DFT results

PBEsol run on tetragonal ordered Hf0.75Ti0.25O2 (No. 121), neutral V(O) center (4-fold site), 24-atom supercell finished: computed largest eigenvalue gap in the neighborhood of the Fermi level = 2.492 eV, computed energy of the lowest unoccupied state relative to the highest occupied state = 0.399 eV
HSE06@PBE run on WSeTe (P-6m2), neutral Te-on-Se antisite, under -0.5% of biaxial strain in the (0001) plane, 24-atom cell finished: computed largest eigenvalue gap in the neighborhood of the Fermi level = 1.071 eV, computed energy of the lowest unoccupied state relative to the highest occupied state = 1.071 eV
HSE06@PBE run on orthorhombic silver tetrafluoroaurate (No. 69) finished: computed largest eigenvalue gap in the neighborhood of the Fermi level = 3.038 eV, computed energy of the lowest unoccupied state relative to the highest occupied state = 3.038 eV
PBE0@PBE run on cubic potassium hexahydridoplatinate(IV) (No. 225) finished: computed largest eigenvalue gap in the neighborhood of the Fermi level = 5.678 eV, computed energy of the lowest unoccupied state relative to the highest occupied state = 5.678 eV
PBEsol run on rhombohedral GaB4N5 (No. 160) finished: computed largest eigenvalue gap in the neighborhood of the Fermi level = 2.116 eV, computed energy of the lowest unoccupied state relative to the highest occupied state = 2.116 eV
HSEsol run on monoclinic Sn2GeSi3N8 (No. 6) finished: computed largest eigenvalue gap in the neighborhood of the Fermi level = 3.249 eV, computed energy of the lowest unoccupied state relative to the highest occupied state = 3.249 eV
HSE06+D3(BJ) run on tetragonal strontium monoselenide (No. 139), with +3% equibiaxial strain applied parallel to (001) finished: computed largest eigenvalue gap in the neighborhood of the Fermi level = 3.087 eV, computed energy of the lowest unoccupied state relative to the highest occupied state = 3.087 eV [measured: unstrained SrSe (NaCl type, Fm-3m): band gap 3.81 eV (single crystal, 2 K, indirect, X conduction band to Γ valence band)]
revPBE run on rhombohedral CdSnF6 (No. 148), neutral Cd(Sn) center, biaxial ε_∥ = +1.2% on (0001), 32 atoms/cell finished: computed largest eigenvalue gap in the neighborhood of the Fermi level = 3.411 eV, computed energy of the lowest unoccupied state relative to the highest occupied state = 0.037 eV
GFN1-xTB (tight binding) run on cubic GeC7 (No. 215), neutral V(C) center (next to 3 C and 1 Ge), 32-atom supercell finished: computed largest eigenvalue gap in the neighborhood of the Fermi level = 2.379 eV, computed energy of the lowest unoccupied state relative to the highest occupied state = 0.000 eV
HSE06@PBE run on galena (lead monosulfide), Te(S) center, site fraction 1/16 finished: computed largest eigenvalue gap in the neighborhood of the Fermi level = 0.780 eV, computed energy of the lowest unoccupied state relative to the highest occupied state = 0.780 eV [measured: undoped PbS (Fm-3m): band gap 0.41 eV (bulk)]
revPBE run on monoclinic LiH2N (No. 5), neutral V(H) center (site 1 of 2), 32-atom supercell finished: computed largest eigenvalue gap in the neighborhood of the Fermi level = 1.829 eV, computed energy of the lowest unoccupied state relative to the highest occupied state = 0.848 eV
LDA run on calcite-type iron(III) borate, neutral B(Fe) center, 40-atom supercell finished: computed largest eigenvalue gap in the neighborhood of the Fermi level = 0.787 eV, computed energy of the lowest unoccupied state relative to the highest occupied state = 0.787 eV